Computed values

[DFT-r2SCAN] HP2-silicon(IV) sulfide (space group No. 14), (100) surface plane, terminated by half a plane of Si, with 0.5 S (out of 2 S), 1.5 S (out of 2 S), half a plane of Si and S beneath: outer atoms move out from slab middle (Si) = 0.06 Å